Computed values

| formula | space group | method | magnitude of the largest Cu magnetic moment within atomic spheres [μ_B] | magnitude of the largest Br magnetic moment within atomic spheres [μ_B] |
|---|---|---|---|---|
| Cu2Br3F | C2/m | HSE | 0.69 | 0.17 |